According to r2SCAN molecular dynamics, the recoil ejection of Br from the surface of Br/Mo(110) at a coverage of 7.2 atoms/nm² (outward normal impulse on an outermost bromine atom bound to the surface via 3 molybdenum neighbors, recoil energy 3.983 eV, one trajectory in a 0.84 nm² simulation cell at 0 K) (remark: the fragment may still share charge with the slab where its flight was stopped) has a height of the Br atom above its initial position at 17.1 fs of 0.52 Å, a height of the Br atom above its initial position at 37.1 fs of 1.05 Å, a height of the Br atom above its initial position at 60.4 fs of 1.58 Å, a height of the Br atom above its initial position at 82.91 fs of 2.02 Å, a height of the Br atom above its initial position at 114.22 fs of 2.55 Å and a height of the Br atom above its initial position at 149.69 fs of 3.07 Å. According to r2SCAN molecular dynamics, the recoil ejection of Br from the surface of Br/Cu(110) at a coverage of 1.4 atoms/nm² (outward normal impulse on an outermost bromine atom bound to the surface via 2 copper neighbors, recoil energy 3.864 eV, one trajectory in a 0.72 nm² simulation cell at 0 K) has a height of the Br atom above its initial position at 17.26 fs of 0.51 Å, a height of the Br atom above its initial position at 37.84 fs of 1.04 Å, a height of the Br atom above its initial position at 62.62 fs of 1.57 Å, a height of the Br atom above its initial position at 87.49 fs of 2.02 Å and a height of the Br atom above its initial position at 122.26 fs of 2.55 Å.